When the elementary step CHC* → CH* + C* on RuAl(110) with mixed Al/Ru termination is calculated with rev-vdW-DF2, the dTS(C–C) of the breaking bond is 2.04 Å, the absolute value of the transition-state imaginary frequency, frozen slab is 356 cm^-1, the total net Bader charge of the adsorbed species in the TS geometry is -1.79 e and the zero-point energy correction to the forward activation energy is -0.06 eV.